compound, system, theory, remark, σDW (negative if stripe domains are more stable) [meV/Å], maximum polar displacement within a domain as a fraction of the single-domain value
uncharged 180° domain wall in an SnS-type monolayer of GeS, "at +4% strain along the armchair axis with the other axis held, started between two rows, two walls per 6 cells", LDA, "not checked against measurements; the wall may be at a saddle, and functionals differ widely", 87.33, 0.97